First-principles data

According to PBEsol on HSE06 geometries, a nearest-neighbor V_N–Li_Al pair in 2H-aluminium nitride (charge +2, spin 1/2, about Cs symmetry, nucleus: Al with 4 N at 1.89 to 1.90 Å, 2.87 Å from the atom with the most spin) (remark: the isotropic part lacks core polarization) has a ²⁷Al isotropic hyperfine coupling constant of 6.12 MHz and a ²⁷Al anisotropic hyperfine constant b (A∥ = a + 2b) of 0.41 MHz.